Crystal; Symmetry; Case; Method; Work function [eV]
Nb6SnBi; Pm-3; (111) surface; DFT (PBEsol); 3.9
ThRu3C (2 2 1) surface; Pm-3m, #221; -; DFT (r2SCAN); 3.9